DFT results

We ran LAK on r2SCAN geometries on an H atom (neighbours Ga at 1.60 Å (which has 3 O), Zn at 1.92 Å (3 O); nearest O at 2.68 and 2.74 Å) at an O vacancy holding two H (charge +1; as two H on metals; the missing O was bonded to 2 Ga and 2 Zn; nearest metals Ga at 2.2 Å, Zn at 2.4 Å, Ga at 2.4 Å, Zn at 2.6 Å and Ga at 3.6 Å) in amorphous Ga-Zn mixed oxide with a molar Ga-to-Zn ratio of 2:1 (remark: a learned potential made the glass; this form is never the stable one in HSE06) and found that its net s spin on the atom (in its PAW sphere) is 0.000 electrons.

When an In atom (neighbours O at 2.03, 2.07, 2.12, 2.19 and 2.27 Å; nearest metal Zn at 2.98 Å; 4.43 Å from the defect) at interstitial H (charge 0; as H on metal; nearest metals Zn at 1.6 Å, Ga at 3.5 Å, Ga at 4.1 Å, Ga at 4.2 Å and In at 4.4 Å) in InGaZnO4 (amorphous, low density, 4.75 g/cm³) is calculated with LAK on r2SCAN geometries (remark: a learned potential made the glass; this form is never the stable one in HSE06), the net s spin on the atom (in its PAW sphere) is -0.003 electrons, the net p spin on the atom (in its PAW sphere) is -0.001 electrons and the net d spin on the atom (in its PAW sphere) is 0.002 electrons.